Simulation summary

c-boron monophosphide, substitutional Y impurity at the B site (Y(B)); HSE (remark: not converged with the cell's size; a charge may not be stable); (2+/1+) charge transition level above the VBM 0.27 eV; (2+/1+) charge transition level below the CBM 1.69 eV
a-InGaZnO4, Zn atom (neighbours O at 1.90, 1.97 and 2.03 Å; H at 1.65 Å; nearest metal Ga at 2.97 Å; 1.65 Å from the defect) at an O vacancy holding two H (charge +2; as one H on metal and a hydroxyl; the missing O was bonded to 3 In and 1 Zn; nearest metals Zn at 1.7 Å, In at 2.2 Å, In at 2.3 Å, In at 2.5 Å and Zn at 3.0 Å); HSE06 ΔSCF on r²SCAN geometries (remark: not checked against measurements; a learned potential made the glass; without the cell's charged background, about 0.2 eV higher per unit of positive charge); Zn 2p core-level binding energy shift relative to the Zn average in the defect-free film 0.55 eV
the reaction Me-amd* + O* → CH3NC(CH3)NCH2* + OH* on Ru(0001), Me-amd: N,N'-dimethylacetamidinate; harmonic transition-state theory on optB88-vdW//rev-vdW-DF2 (remark: the same calculation in rev-vdW-DF2 missed its lab check on barriers); 200 °C forward rate constant per site at unit coverages, log10(k/s⁻¹) -0.6; 300 °C forward rate constant per site at unit coverages, log10(k/s⁻¹) 1.8; 400 °C forward rate constant per site at unit coverages, log10(k/s⁻¹) 3.5; log10 of the backward rate constant in site⁻¹ s⁻¹ at 300 °C and unit coverages 4.2
elemental silicon, Bi-N pair (Bi(Si)–N(i)), q = +1, point group Cs; PBEsol at r²SCAN's lattice; average N–Si bond length (3 bonds of the defect N, 64-site supercell, single k-point) 1.741 angstrom
β-phase Si3N4(0001) functionalized with 6.0 OH nm⁻² and 6.0 NH nm⁻², recoil ejection of H from the surface, outward normal impulse on the hydrogen atom, bound to 1 surface oxygen atom and recessed 0.07 Å from the highest atom, 1.50 nm² simulation cell at 0 K; RPBE on r²SCAN geometries (remark: not checked against measurements); energy to remove a neutral H atom to infinity without relaxation 4.78 eV
Q³ α-cristobalite SiO2(101) surface (4.9 SiOH nm⁻²), band of the Hf-O stretch of OH bonded to Hf (the 3rd highest in wavenumber of 3 such; 2 modes per cell) at the reacting site before the step Hf-O-H* + HfCl4 → Hf-O-HfCl3* + HCl (earlier: HfCl4 binds at O-H and loses Cl as HCl, then H2O replaces the grafted group's Cl with OH, releasing HCl (three times)), computational cell 1.6 nm² in area; rev-vdW-DF2 (remark: such values missed their lab check in r2SCAN+rVV10); mean harmonic wavenumber weighted by IR intensity 531 1/cm
freestanding 6-cation-layer (100) slab cleaved from bulk C2/m β-Ga2O3, orientation referred to a 12.2 Å × 3.0 Å × 5.8 Å cell, 2×1 periodic cell, after adsorption of 2 NH3 per 35 Å² on each face; LDA on r²SCAN+rVV10 geometries (remark: not checked against measurements; some molecules are loosely bound and turn easily; sensitive to the arrangement of H); absolute electrostatic potential energy difference between the vacuum regions on either side of the slab 0.00 eV
an isolated pair of neutral Sr and W atoms, lowest electronic state found, head-on collision, by centre-of-mass energy; scalar-relativistic Hartree-Fock (remark: not checked against measurements); minimum internuclear distance at a collision energy of 300 eV 0.946 angstrom; minimum internuclear distance at a collision energy of 1000 eV 0.696 angstrom; minimum internuclear distance at a collision energy of 3000 eV 0.513 angstrom
SiIN(CH3)2* → SiN(CH3)2* + I* on Si-terminated HfSi(210) (b < c < a); optB88-vdW//rev-vdW-DF2 (remark: not checked against measurements); surface reaction energy ΔE, each adsorbate in its own cell -0.23 eV
Cl at the Σ3 (112)[1-10] CTB in BCC Mo, solute in place of Mo, solute density per area 1.37 nm⁻²; r²SCAN; d_min(Cl-Mo) 2.42 angstrom; Bader-analysis charge state of the chlorine solute (negative = electrons gained) -0.80 e; change in grain boundary normal expansion with respect to the clean boundary 0.01 angstrom
the reaction cyclo[CH(SiH3)CHCHCHCH]* → (Cp)* + SiH3* on Si-terminated hexagonal MoSi2(10-11); rev-vdW-DF2 (remark: not checked against measurements); surface reaction energy ΔE, each adsorbate in its own cell -0.23 eV
As substituting for Si at the coincidence interface of C54 TiSi2(001) with bcc Ta(110), one solute per 1.18 nm² of interface, 6:15 commensurate surface cells, twist angle 10.7°, in-plane strains of 1.6% and 0.2% in Ta, axes chosen so that a < b < c; RPBE (remark: not checked against measurements; an idealized interface, with no sites tried inside the Ta); minimum segregation energy over all sites, relative to a substitutional site in bulk TiSi2 (negative if bound) -0.32 eV
reaction Rh(CH2CHCHCH2)(Cp)* + O* → Rh(CH2CHCCH2)(Cp)* + OH* on Rh(211); harmonic transition-state theory on optB88-vdW//rev-vdW-DF2 (remark: the same calculation in rev-vdW-DF2 missed its lab check on barriers); 200 °C forward rate constant per site at unit coverages, log10(k/s⁻¹) -0.2; 300 °C forward rate constant per site at unit coverages, log10(k/s⁻¹) 2.0; 400 °C forward rate constant per site at unit coverages, log10(k/s⁻¹) 3.5; log10 of the backward rate constant in site⁻¹ s⁻¹ at 300 °C and unit coverages -4.3
P42/nmc tetragonal Hf0.5Zr0.5O2:(V,N), V on 12.5% of cation sites, N on 6.25% of anion sites, σ = 0, single SQS configuration, Hf14Zr14V4O60N4; LDA (remark: the same calculation in r2SCAN+rVV10 missed its lab check; the tetragonal cell is distorted, and is tetragonal only on average); energy relative to the polar orthorhombic Pca2_1 phase -5.5 meV per formula unit
HfSiO4 (amorphous), reaction Si-O + H2O → Si-OH + H-O of one molecule with one Si-O bond, single typical site, bond length 1.61 Å, target Si coordination: 4 O, leaving O coordination: 1 Si and 2 Hf, angles to the bond at O: 96°, 159°; r²SCAN+rVV10 (remark: a learned potential made the glass); computed band gap at Γ of the host cell before the molecule is added 4.79 eV; computed reactant-state energy gap of the cell at the Gamma point (molecule alongside) 4.59 eV
baddeleyite-type hafnium dioxide, F-H pair (F(i)–H(i)), total magnetic moment 0 μB for q = 0 and 1 μB for q = -1; HSE (remark: one charge is never the lowest (negative U)); (0/1-) charge transition level above the VBM 5.59 eV; (0/1-) charge transition level below the CBM 0.13 eV